β-Si3N4(10-10) surface with 4.5 NH2 groups and 4.5 NH groups per nm², etch step (*N)2SiF2 + HF(g) + HF(g) → (*N)SiF3 + *NH + HF(g) (HF breaking the Si-N back bond, with a second HF as the proton's relay; once the site has reacted with 1 HF), 1.32 nm² cell by RPBE//r²SCAN+rVV10 (remark: not checked against measurements; other bonds change too) -> reaction energy ΔE at the most favourable site found (isolated reactants to isolated products) -0.79 eV
AlH(CH3)Cl* → Al(CH3)Cl* + H* on η2-CuAl(001) (Al/Cu-terminated, axis convention b < c < a) by rev-vdW-DF2 (remark: this method puts whole depositions too far uphill) -> reaction energy at infinite separation of the adsorbed species 0.29 eV
a-TiO2, reaction Ti-O + H2S → Ti-SH + H-O of one molecule with one Ti-O bond, at one 1.96 Å bond picked as typical, with the attacked Ti bonded to 6 O, and the leaving O to 3 Ti at angles of 99° and 102° to the bond by rev-vdW-DF2 on r²SCAN+rVV10 geometries (remark: the same calculation in r2SCAN+rVV10 missed its lab check on reaction energies; a learned potential made the glass; other bonds change too; the search is unsure in glasses with a metal; the attacked bond doesn't fully break) -> energy change on reaction, starting from the free gas and the gas-free glass (negative when favoured) 2.41 eV
CH3CHCHC(CH3)O(ads) → CH3CCHC(CH3)O(ads) + H(ads) on Al-terminated Ni2Al3(10-11) by optB88-vdW//rev-vdW-DF2 (remark: not checked against measurements) -> reaction energy at infinite separation of the adsorbed species 0.39 eV